Computed values

* VPt₃Zn₂ (1 1 0) surface (space group No. 123), 7.8 Å thick layer: r2SCAN+SOC work function Φ 4.83 eV
* LaYPS (space group R3m), (11-20) surface, 10.1 Å film: HSEsol+SOC work function Φ 2.62 eV
* Sn₅As₄P (1 0 0) surface (space group No. 139), 6.0 Å thick layer: r2SCAN (remark: doubtful: the cell's symmetry or starting geometry may have kept it from a lower structure) work function Φ 4.76 eV
* ZrTiGe (0 0 1) surface (space group No. 139), 7.4 Å thick layer: HISS work function Φ 3.31 eV
* BaCu2In (space group R-3m), (11-20) surface, 4.5 Å film: HISS+SOC work function Φ 3.04 eV
* ZrV₂Te₆, Bi dopant on a Te site (Bi_Te) (next to 2 V and 1 Zr) in a sheet, 1 of 18 replaced: r2SCAN+D3(BJ)-ATM (remark: doubtful) work function Φ 5.09 eV
* CaPtGe (0 0 1) surface (space group No. 198), 6.4 Å thick layer: PBEsol work function Φ 3.87 eV
* Ru₂BiO₆ (112̄0) surface (space group No. 162), 10.4 Å thick layer: PBEsol work function Φ 5.27 eV
* Nb₂TiMoC₄ (1 0 0) surface (space group No. 119), 4.4 Å thick layer: HISS (remark: doubtful) work function Φ 3.30 eV
* Al3B2As5 (space group Imm2), (100) surface, 5.6 Å film: PBEsol+D3 work function Φ 5.08 eV
* AgAl₅ (101̄0) surface (space group No. 164), 9.9 Å thick layer: PBEsol work function Φ 4.16 eV
* Mn₂IrN (112̄0) surface (space group No. 187), 4.0 Å thick layer: LDA work function Φ 4.42 eV
* LaPdSn2 (space group Cmcm), (100) surface, 4.5 Å film: r2SCAN work function Φ 3.83 eV
* MoNiB₂, thin film exposing the (001) face, film thickness ~13 Å, plane indexed on the ordered lattice, Co replacing the outermost Ni atoms: r2SCAN (remark: doubtful) work function Φ 4.24 eV
* Y₄AgZn (1 1 0) surface (space group No. 123), 10.0 Å thick layer: rev-vdW-DF2 work function Φ 3.32 eV
* Au₃InAl (0 1 0) surface (space group No. 11), 8.5 Å thick layer: LDA work function Φ 4.66 eV